Computed values

interstitially incorporated Mo in amorphous AlN, total cell charge +4, mean over cells of the lowest-energy site / DFT (r2SCAN) (remark: this method missed its lab check; a learned potential made the glass) / d_min(Mo–X), X = any neighbouring atom 1.84 angstrom